clean (0001) surface of ruthenium, H2 adsorbed on a full inhibitor layer of acetylacetone (enol) (bound by Hacac → C5H7O2* + ½ H2; 2.5 per nm²), slab cell with a surface area of 1.57 nm²
functional: transition-state theory on r2SCAN+rVV10
remark: this method missed its lab check on layers' densities and losses; the adsorbed molecule has a nearly broken bond
Arrhenius activation energy for molecular desorption (250 °C): 0.42 eV
log10(ν_des / s⁻¹) for desorption of the intact molecule at 250 °C: 15.0
log10(k_des/s⁻¹) for molecular desorption at 150 °C: 10.1
log10(k_des/s⁻¹) for molecular desorption at 250 °C: 11.0
log10(k_des/s⁻¹) for molecular desorption at 350 °C: 11.7
log10(k_des/s⁻¹) for molecular desorption at 450 °C: 12.1

clean (110) surface of tungsten, tetrakis(tert-butoxo)hafnium adsorbed on a full inhibitor layer of acetylacetone (enol) (bound by Hacac → C5H7O2* + ½ H2; 2.7 per nm²), less one molecule per cell,, slab cell with a surface area of 1.48 nm²
functional: transition-state theory on r2SCAN+rVV10
remark: not checked against measurements; with estimated vibrations
Arrhenius activation energy for molecular desorption (250 °C): 0.96 eV
log10(ν_des / s⁻¹) for desorption of the intact molecule at 250 °C: 20.8
log10(k_des/s⁻¹) for molecular desorption at 150 °C: 9.3
log10(k_des/s⁻¹) for molecular desorption at 250 °C: 11.6
log10(k_des/s⁻¹) for molecular desorption at 350 °C: 13.0

amorphous Si3N4 with 4.3 NH2 and 4.3 NH per nm², diethyl disulfide adsorbed, 1.16 nm² cell
functional: transition-state theory on rev-vdW-DF2//r2SCAN+rVV10
remark: not checked against measurements; one patch of a glass that a learned potential made; the slab has a lower form
Arrhenius activation energy for molecular desorption (250 °C): 0.55 eV
log10(k_des/s⁻¹) for molecular desorption at 150 °C: 10.4
log10(k_des/s⁻¹) for molecular desorption at 250 °C: 11.7
log10(k_des/s⁻¹) for molecular desorption at 350 °C: 12.5
log10(k_des/s⁻¹) for molecular desorption at 450 °C: 13.1

NH₂-terminated α-cristobalite SiO₂(101) (4.9 NH₂/nm²), (dimethylamino)trimethylsilane adsorbed, slab cell with a surface area of 1.63 nm²
functional: transition-state theory on ωB97M-V//r2SCAN+rVV10
remark: not checked against measurements; the slab has a lower form; the surface is metastable, as it has a lower form
Arrhenius activation energy for molecular desorption (250 °C): 0.57 eV
log10(k_des/s⁻¹) for molecular desorption at 150 °C: 10.3
log10(k_des/s⁻¹) for molecular desorption at 250 °C: 11.6
log10(k_des/s⁻¹) for molecular desorption at 350 °C: 12.5
log10(k_des/s⁻¹) for molecular desorption at 450 °C: 13.1

aminated monoclinic HfO₂(001) with 3.8 × 10¹⁴ cm⁻² bridging NH₂ and 3.8 × 10¹⁴ cm⁻² bridging OH, butanethiol adsorbed, slab cell with a surface area of 1.06 nm²
functional: transition-state theory on ωB97M-V//r2SCAN+rVV10
remark: not checked against measurements; the slab has a lower form
Arrhenius activation energy for molecular desorption (250 °C): 0.79 eV
log10(k_des/s⁻¹) for molecular desorption at 150 °C: 8.3
log10(k_des/s⁻¹) for molecular desorption at 250 °C: 10.1
log10(k_des/s⁻¹) for molecular desorption at 350 °C: 11.3
log10(k_des/s⁻¹) for molecular desorption at 450 °C: 12.1